1. (101) surface of α-cristobalite SiO2 with 4.9 Q³ silanols/nm², band of the O-H stretch of OH bonded to Hf and Sn (one mode per cell) at the reacting site after the step Sn-O-H* + HfCl4 → Sn-O-HfCl3* + HCl (earlier: SnCl4 binds at O-H and loses Cl as HCl, then H2O replaces the grafted group's Cl with OH, releasing HCl (three times)), simulation cell of 1.6 nm²: r²SCAN+rVV10 (remark: not checked against measurements; the product may have lower forms) absolute IR intensity A per cell (E-field perpendicular to the surface) 0.2 km/mol